formation of SiBr* and Cl* from adsorbed SiBrCl on (010)-oriented ScSi with Sc/Si surface termination (Miller indices for c < a < b) / r²SCAN+rVV10//rev-vdW-DF2 (remark: the same calculation in rev-vdW-DF2 missed its lab check; the barrier may be far too high, as the path may not begin at the reactant's lowest pose; the saddle is mainly another motion than the bond's breaking) / activation energy (Ea) relative to the adsorbed reactant state 0.58 eV
homogeneous gas reaction in which TaH(CH₃)₂Cl₂ and BH₃ swap ligands to yield TaH₂(CH₃)Cl₂ and BH₂CH₃ / PBE0-D3(BJ)//ωB97X-D3(BJ) (remark: not checked against measurements) / enthalpy of reaction at 298 K -9.5 kJ/mol
amorphous In-Ga-Zn-O (In:Ga:Zn = 3:1:2), O atom (bonded to 2 In, 1 Ga and 1 Zn; 2.51 Å from the defect) at an O vacancy holding two H (charge 0; as two H on metals; the missing O was bonded to 2 In, 1 Ga and 1 Zn; nearest metals In at 2.0 Å, In at 2.2 Å, Ga at 2.3 Å, Zn at 2.8 Å and Ga at 3.3 Å) / DFT-r2SCAN (remark: such values missed their lab check; a learned potential made the glass; includes a lasting rearrangement of the glass) / nuclear quadrupole coupling constant C_Q of ¹⁷O -1.96 MHz / quadrupolar asymmetry 0.52
a single Cr adatom on Ta(100) / DFT-PBEsol (remark: the same calculation in r2SCAN+rVV10 missed its lab check on barriers; functionals disagree on its spin) / adatom migration barrier for hopping in the most favourable direction 1.009 eV
dissociation of adsorbed SiHCl₃ into adsorbed SiCl₃ and adsorbed H on the Si-terminated (111) surface of CoSi₂ precovered with 4.0 cyclopentadienyl (Cp) per nm², cell cross-section 1.49 nm^2 / harmonic transition-state theory on rev-vdW-DF2 (remark: this method missed its lab check on clean surfaces' barriers; the layer has a lower arrangement that the search missed; the barrier may be too low, as DFT didn't follow the whole path; may be too fast, as any rise to the separated fragments isn't counted) / log10(kf/s⁻¹) at 200 °C -2.2 / log10(kf/s⁻¹) at 300 °C 0.4 / log10(kf/s⁻¹) at 400 °C 2.3 / decadic logarithm of the reactive sticking coefficient at 300 °C in the absence of blocking by the layer -12.1
homogeneous gas reaction in which TaBr₅ and BCl₃ swap ligands to yield TaBr₄Cl and BBrCl₂ / transition-state theory with Eckart tunneling on r²SCAN-D4//ωB97X-D3(BJ) (remark: not checked against measurements) / log10 rate constant (cm3 molecule-1 s-1, 100 °C, high-P limit) -17.4 / log10 rate constant (cm3 molecule-1 s-1, 200 °C, high-P limit) -16.9 / log10 rate constant (cm3 molecule-1 s-1, 300 °C, high-P limit) -16.5 / log10 rate constant (cm3 molecule-1 s-1, 400 °C, high-P limit) -16.3
monoclinic O₂Zr (P2₁/c, No. 14), As-for-O substitution (As_O), O site, CN = 4 (Zr), d_avg = 2.21 Å, M = 0 μB (q = +3), 1 μB (q = +2), metastable at q = +2 / HISS (remark: it has rearranged away from the named sites; one charge is never the lowest (negative U); such values missed their lab check) / relaxation energy in charge state +3, from the equilibrium geometry of charge state +2 1.01 eV / Huang–Rhys factor S for relaxation in charge state +3 from the geometry of charge state +2 21 / effective phonon energy at charge +3, +3/+2 configuration coordinate 42 meV / effective phonon energy at charge +2, +3/+2 configuration coordinate 39 meV
wurtzite AlN, Ti–C complex (Ti_Al–C_N), charge -1, Cs symmetry, atom: the defect's C, with 3 Al and 1 Ti as neighbours / DFT-r2SCAN / largest principal self-force constant with all other atoms frozen 26.3 eV/Å² / on-site force constant along the intermediate principal axis (all other atoms fixed) 25.1 eV/Å² / lowest eigenvalue of the single-atom Hessian (all other atoms frozen) 21.5 eV/Å²
α-quartz GeO₂, P–Al complex (P_Ge–Al_Ge), C1-symmetric defect with net charge 0 / DFT-r2SCAN / average P–O bond length over 4 bonds to the defect P 1.540 Å / average Al–O bond length over 3 bonds to the defect Al 1.734 Å / net spin magnetic moment 0 Bohr magnetons
monoclinic HfO₂ (P2₁/c, No. 14), Si–Mg complex (Si_Hf–Mg_Hf), charge -1, spin 1/2, about C1 symmetry, nucleus: Si with 5 O at 1.67 to 1.84 Å, part of the defect, 1.72 Å from the atom with the most spin / r²SCAN on HSE06 geometries (remark: this charge is never the stable one; the isotropic part lacks core polarization) / ²⁹Si Fermi contact term 22.4 MHz / ²⁹Si anisotropic hyperfine parameter b (with A∥ = a + 2b) -0.43 MHz
wurtzite Al₀.₇₅Sc₀.₂₅N alloyed with Zn and Zr at 2.08% and 2.08% of the cation sites, respectively, cell relaxed to zero stress, single Al₃₄Sc₁₂ZrZnN₄₈ SQS, lowest-energy polarization inversion path found with no imposed uniformity, 48 f.u. / r²SCAN+rVV10 / average volume per cation in the transition-state structure 22.95 Å^3 / c/a ratio in the transition-state geometry 1.534 / calculated band gap (at the transition state) 3.10 eV
zero-bias MIM junction of FE Hf₀.₅Zr₀.₅O₂(001) (Pca2_1) with Mo(110) on both sides, N = 8 cation planes, ordered alloy, bcc Mo strained to the film, abrupt monodomain model, polarization counted from cubic fluorite, pointing away from the bottom interface, one added H between cation planes 1 and 2 counted up from the bottom, one per 79 Å², neutral supercell / r²SCAN+rVV10 (remark: not checked against measurements) / formation energy of the inserted hydrogen atom relative to H₂ at 0 K, uncorrected 0.90 eV / electron donation from the defect to the bottom electrode (BE) atoms by Bader partitioning 0.20 / defect-induced change in total Bader electron population of the top electrode's host atoms 0.04 / Bader charge of the added H 0.63 e
Al₂Au (Fm3̄m, No. 225), vacancy-mediated Pt diffusion, starting from Pt_Al + V_Al, lowest-energy pair with Pt moved to the Au site / DFT-r2SCAN / platinum Bader net charge in the minimum-energy state -3.22 e / Pt magnetic moment in the lowest-energy configuration 0 Bohr magnetons / relaxation volume in the lowest-energy state -0.6 Å^3 / shortest Pt–Al interatomic distance in the most stable configuration 2.46 Å / shortest Pt–Au interatomic distance in the most stable configuration 2.75 Å
a-In-Ga-O (cation ratio In:Ga = 1:5), O atom (bonded to 4 Ga; 2.68 Å from the defect) at an O vacancy (charge 0; the missing O was bonded to 1 In and 2 Ga; nearest metals Ga at 1.4 Å, In at 2.0 Å, Ga at 2.7 Å, Ga at 2.9 Å and Ga at 3.3 Å) / DFT-r2SCAN (remark: such values missed their lab check; a learned potential made the glass; the sign means little, as η is near 1) / nuclear quadrupole coupling constant C_Q of ¹⁷O -2.60 MHz / quadrupolar asymmetry 0.97
gas-phase protolysis MoHCp(CO)3 + HI → MoHI(CO)3 + CpH / transition-state theory with Eckart tunneling on r²SCAN-D4//ωB97X-D3(BJ) (remark: the same calculation in ωB97M-V missed its lab check on rates) / log10 rate constant (cm3 molecule-1 s-1, 100 °C, high-P limit) -31.5 / log10 rate constant (cm3 molecule-1 s-1, 200 °C, high-P limit) -27.7 / log10 rate constant (cm3 molecule-1 s-1, 300 °C, high-P limit) -25.2 / log10 rate constant (cm3 molecule-1 s-1, 400 °C, high-P limit) -23.5
α-cristobalite SiO2(101) with 4.9 single silanols per nm², surface O atom (bonded to H and Si, and to In of the adsorbate; donating an H bond to O; 0.1 Å below the adsorbate-free surface's top heavy atom) beside the adsorbed product of the step O-InMe2* + NH3 → O-InMe(NH2)* + CH4 (earlier: InMe3 binds at O-H and loses Me as CH4), coverage 0.61 per nm² / r²SCAN+rVV10 (remark: the product may have lower forms) / interatomic distance between bonded O and H atoms 0.98 Å / interatomic distance between bonded O and Si atoms 1.67 Å / oxygen–indium bond distance to the adsorbate 2.33 Å / H···O distance of the donated hydrogen bond 2.07 Å